dissociation of adsorbed CH$_3$OH into adsorbed CH$_2$OH and H on Rh(211) with 1.7 preadsorbed Cp ligands per nm², 1.78 nm² surface supercell by r²SCAN+rVV10//rev-vdW-DF2 (remark: the same calculation in rev-vdW-DF2 missed its lab check on clean surfaces' barriers; the search may have missed a lower arrangement of the layer; the slab's lower magnetic state isn't used) → activation energy from the adsorbed reactant 0.47 eV, transition-state energy relative to the separately adsorbed products 0.96 eV
the reaction CH3C(CH2)OH* → CH3C(CH)OH* + H* on Ir(100) by rev-vdW-DF2 (remark: not checked against measurements) → reaction energy with each species adsorbed separately -0.33 eV
cleavage of free Cr(C$_6$H$_6$)(CO)$_2$⁺ into Cr(CO)$_2$ and C$_6$H$_6$ with the charge remaining on Cr(CO)$_2$ by ωB97M-V//ωB97X-D3(BJ) (remark: not checked against measurements) → dissociation energy at 0 K 1.43 eV
the reaction H2O* → OH* + H* on Mo(110) precovered with 1.1 PhMe per nm², 1.75 nm² cell by RPBE//rev-vdW-DF2 → activation energy from the adsorbed reactant 0.59 eV, transition-state energy relative to the separately adsorbed products 1.76 eV
Al(CH$_3$)ClF adsorbed on the ZrAl$_3$(110) surface, D0₂₃ structure, Al-terminated by optB88-vdW//rev-vdW-DF2 (remark: the same calculation in rev-vdW-DF2 missed its lab check on binding energies) → harmonic Gibbs free energy of adsorption at 10 Pa and 200 °C -0.66 eV, harmonic Gibbs free energy of adsorption at 10 Pa and 300 °C -0.39 eV, harmonic Gibbs free energy of adsorption at 10 Pa and 400 °C -0.13 eV
silicon nitride wet-etch step in which aqueous F⁻ with NH$_4$⁺ breaks the Si-N bond of the model cluster Si(NHSiH$_3$)$_2$(NH$_2$)-NHSiH$_3$, associative reaction path, 1 M etchant as a preformed complex, 3 added explicit waters by ωB97M-V/C-PCM//B3LYP-D4 (remark: this method missed its lab check; in ωB97M-V/SMD it lies below a neighboring minimum, so is no barrier from that side) → G$_{rel}$ of the 2nd TS (H transfer, 25 °C, reference: reactants at infinite separation) 36.9 kJ mol⁻¹
intermetallic RhAl (No. 221), S interstitial, in 1 bar H$_2$S + 1 bar H$_2$, provided no compound precipitates by PBEsol on rescaled r²SCAN geometries (remark: not checked against measurements; the small cell strains the interstitial, raising its energy) → log10 of the equilibrium concentration of dissolved S in atoms per host atom at 100 °C -75.5, log10 of the equilibrium concentration of dissolved S in atoms per host atom at 400 °C -42.8, log10 of the equilibrium concentration of dissolved S in atoms per host atom at 800 °C -27.5
gas-phase dissociation AlMe2(CH2tBu) → AlMe2 + CH2tBu by CCSD(T)//ωB97X-D3(BJ) (remark: not checked against measurements) → bond dissociation energy D_0 3.42 eV
amorphous Ga-Zn oxide (Ga:Zn = 2:1), O atom (bonded to 2 Ga and 1 Zn; 2.81 Å from the defect) at an O vacancy (charge 0; the missing O was bonded to 3 Ga; nearest metals Ga at 1.4 Å, Ga at 1.6 Å, Ga at 2.0 Å, Zn at 3.4 Å and Ga at 3.5 Å) by DFT-r2SCAN (remark: not checked against measurements; a learned potential made the glass; with the core hole its sign may differ) → initial-state contribution to the O 1s binding energy shift from the average over O atoms in the defect-free film 0.02 eV, ΔE$_B$(O 1s, initial state) with respect to the same site in the defect-free cell 0.01 eV
zircon (ZrSiO$_4$), F-on-O substitution next to a H interstitial, q = 0, point group C1 by DFT-r2SCAN → length of the defect's H-Si bond 1.455 Å, length of the defect's F-H bond 2.030 Å, net integrated spin magnetization 0 Bohr magnetons
amorphous In-Ga-Zn oxide (In:Ga:Zn = 3:1:1), Ga atom (bonded to 4 O; 3.70 Å from the defect) at interstitial H (charge -1; as H on metal; nearest metals Zn at 1.6 Å, In at 2.3 Å, In at 2.6 Å, Zn at 3.7 Å and Ga at 3.7 Å) by LAK on r²SCAN geometries (remark: such values missed their lab check; a learned potential made the glass; usually not the lowest form at this charge; includes a lasting rearrangement of the glass) → nuclear quadrupole coupling constant C_Q of ⁷¹Ga -8.8 MHz
4H-SiC (No. 186), C antisite on the Si site next to a vanadium-on-Si substitution, 4H polytype, charge -1, spin 1, on the quasi-cubic site of Si and the quasi-cubic site of Si, about C1 symmetry, nucleus: Si with 4 C at 1.85 to 1.91 Å, 3.06 Å from the atom with the most spin by DD-PBE0 on HSE06 geometries (remark: the isotropic part lacks core polarization) → Si-29 contact hyperfine constant -20.0 MHz, anisotropic HF interaction constant b for ²⁹Si (defined by A∥ = a + 2b) -0.78 MHz
V$_2$N (vanadium nitride) (No. 162), Zr diffusing by the vacancy mechanism, substituting for V, as a complex with a vacant V site by optB86b-vdW on r²SCAN geometries (remark: not checked against measurements; activation energies built on it missed their lab check) → E$_m$ along [001] 2.58 eV, E$_m$ (3D), upper bound 2.63 eV, peak energy of the highest impurity–vacancy exchange step, measured from the most strongly bound impurity–vacancy pair 1.76 eV
N-covered Ge(100) at 6.3 N atoms/nm², starting from the clean p(2×2) buckled-dimer surface, surface unit cell of 1.28 nm² by r²SCAN+rVV10 (remark: a rebuilt layer, which a real surface needn't reach; from a provisional projection) → average back-bond ICOHP to Ge before surface modification (bonds that stay intact, surface Ge that receives 1 added N) -4.97 eV, post-modification mean ICOHP of surviving Ge-Ge back bonds at surface Ge bonded to 1 added N -4.99 eV
amorphous BN with sp² bonding, reaction B-N + H2S → B-SH + H-N of one molecule with one B-N bond, average of 3 typical bonds by PBE0-D3(BJ) on r²SCAN+rVV10 geometries (remark: barely checked against measurements; the glass is a bond-switching model; probably about 0.2 eV too low, to judge by coupled cluster on molecules; at some sites the attacked bond doesn't fully break; at some sites a higher saddle may lie on the way) → ΔE‡ (relative to the separated gas molecule and glass) 1.91 eV, energy barrier relative to the most stable pre-reaction complex at the bond 2.16 eV
amorphous SiO$_2$ with 4.1 OH groups per square nanometer, reaction O-H* + O-WCl5* → (O)2WCl4* + HCl (later ligand exchange; following O-H* + WCl6 → O-WCl5* + HCl; the grafted W is bonded to one O of the surface), surface cell area 1.45 nm² by ωB97M-V//r²SCAN+rVV10 (remark: not checked against measurements; may be largely strain; one patch of a glass that a learned potential made) → energy of reaction to the separated products 0.69 eV, reaction energy ΔE before by-product desorption, products adsorbed 0.40 eV, ΔE$_{des}$ of the gaseous product 0.29 eV
a single Al adatom at a B step (with a triangular microfacet) of Hf(0001) by DFT-PBEsol (remark: the same calculation in r2SCAN+rVV10 missed its lab check on metal adatoms) → step-foot adsorption energy, E$_{ads}$ = E(slab+atom) − E(slab) − E(atom) -4.499 eV
organosilicate glass (SiCOH) with CH2 as a quarter of its bridges (modelled as Si32C16O48H32), reaction Si-O + CH3OH → Si-OCH3 + H-O of one molecule with one Si-O bond, at one 1.62 Å bond picked as typical, with the attacked Si bonded to 3 O and 1 C, and the leaving O to 2 Si at an angle of 133° to the bond by r²SCAN+rVV10 (remark: the glass is a bond-switching model; the highest of 2 saddles) → ZPE(TS) − ZPE(free gas) − ZPE(empty glass) 0.01 eV
amorphous oxide with a metal composition of In:Ga:Zn = 1:2:1, nearest metal to an H on metal at an O vacancy holding one H (charge -1; with two electrons trapped on metals) by DFT-r2SCAN (remark: such values missed their lab check, which had only other elements; a learned potential made the glass; some sites may ionize in a larger cell; most sites are probably less stable than at charge +1) → mean magnitude of the ¹¹⁵In quadrupolar coupling constant C_Q over 4 sites where that atom is In 317 MHz, ¹¹⁵In quadrupole coupling e²qQ/h (C_Q), smallest magnitude among 4 sites occupied by In 186 MHz, ¹¹⁵In C_Q magnitude (max. of 4 In sites) 413 MHz, standard deviation (1σ) of the magnitude of the ¹¹⁵In quadrupolar coupling constant C_Q over 4 In sites 95 MHz
the gas-phase oxidative addition NbHCp2 + SiH2Cl2 → NbH(SiH2Cl)Cp2Cl by ωB97X-D3(BJ) → Hirshfeld partial charge on the Nb atom of the first reactant 0.39 e, bond distance d(Si–Cl) (reactant 2, reacting bond) 2.04 Å, BO_Mayer(Si–Cl) of the reacting bond in reactant 2 1.18, q$_{Hirshfeld}$(Si) in reactant 2 0.35 e
single Cd atom on free-standing ML 1T-TiS$_2$ with a top-bottom S vacancy pair at the shortest possible separation, at its landing site by r²SCAN+rVV10 (remark: the spin state depends on the k-mesh) → Hirshfeld-partitioned spin magnetization on Cd 0.00 Bohr magnetons, total spin moment of the cell 4 Bohr magnetons
amorphous indium gallium oxide with an atomic In:Ga ratio of 1:1, O atom (of a hydroxyl; neighbours In at 2.18 Å (which has 5 O), In at 2.18 Å (6 O), In at 2.39 Å (6 O); H at 0.976 Å; 0.98 Å from the defect) at interstitial H (charge +1; as a hydroxyl; nearest metals In at 2.5 Å, In at 2.6 Å, In at 2.7 Å, Ga at 2.8 Å and Ga at 2.8 Å), smeared by 1 eV, energy axis anchored to the peak position measured for ZnO by r²SCAN with half a core hole (remark: such values missed their lab check; a learned potential made the glass; includes a lasting rearrangement of the glass) → O K-edge absorption onset at a cross section of 0.25 Mb 533.60 eV, intensity-weighted mean energy of the O K-edge absorption (528–548 eV) 539.88 eV, O K-edge XAS peak position (1st of 2 peaks) 535.7 eV, O K-edge absorption peak energy (2nd of 2 peaks) 539.8 eV
uncovered TiN(100) substrate, one impact of a neutral 35 eV Ar atom, impacting along the normal, in-plane distances 1.08 Å from the uppermost N and 1.12 Å from Ti 0.2 Å below the top, at 0 K, when the force on the projectile peaks by RPBE on r²SCAN geometries (remark: not checked against measurements; one trajectory, not a mean) → potential energy with respect to the substrate at rest and the projectile at infinite separation 18.56 eV
GaAs (gallium arsenide), Te-on-As substitution next to a Ga monovacancy, charge -2, atom: As with 3 Ga at 2.42 Å, 2.2 Å from the defect by r²SCAN ΔSCF (remark: such values missed their lab check; one k-point can split like atoms by about 0.3 eV) → As 3d core-level shift relative to the perfect crystal -1.14 eV, initial-state contribution to the As 3d core-level shift relative to the perfect crystal -1.13 eV, final-state contribution to the As 3d core-level shift relative to the perfect crystal -0.01 eV